DFT results

amorphous indium gallium oxide with an atomic In:Ga ratio of 1:2, O atom (neighbours Ga at 1.91 Å (which has 4 O), Ga at 1.96 Å (5 O), In at 2.15 Å (4 O); 5.92 Å from the defect) at an O vacancy holding one H (charge 0; as H on metal; the missing O was bonded to 3 Ga; nearest metals Ga at 1.6 Å, Ga at 2.2 Å, Ga at 2.6 Å, Ga at 2.8 Å and Ga at 3.1 Å)
functional: r2SCAN meta-GGA
remark: not checked against measurements; a learned potential made the glass; this form is never the stable one in HSE06
isotropic ¹⁷O hyperfine coupling: -51.8 MHz
principal ¹⁷O hyperfine value (smallest in size): -38.1 MHz
principal ¹⁷O hyperfine value (middle in size): -38.5 MHz
principal ¹⁷O hyperfine value (largest in size): -78.6 MHz